| compound | case | method | remark | result |
|---|---|---|---|---|
| Ge(100)-(2×1), with one H on each dimer atom | etch step (*Ge)2(*GeH)GeH + HF(g) + HF(g) → (*Ge)2(*GeH)GeF + HF(g) + H2(g) (HF replacing H, with a second HF as the proton's relay), 1.28 nm² cell | r2SCAN+rVV10 | - | change in surface-normal dipole per cell at the TS vs. the pre-reaction surface (outward positive) -0.14 e Å; Hirshfeld charge at the saddle point on the Ge atom taking part in the reaction 0.18 e; shift in the out-of-plane dipole per cell relative to the pre-step surface (positive toward vacuum, after reaction and loss of any volatile product) -0.22 e Å |
| reaction MoOCl4(g) + 4 SiHCl3(g) + 3 H2(g) → MoSi2(s) + SiCl4(g) + SiCl3OH(g) + 9 HCl(g) | - | ωB97M-V with measured sublimation enthalpies and rev-vdW-DF2's formation energy of the solid | this method missed its lab check | ΔH_r at 298 K 0.15 eV |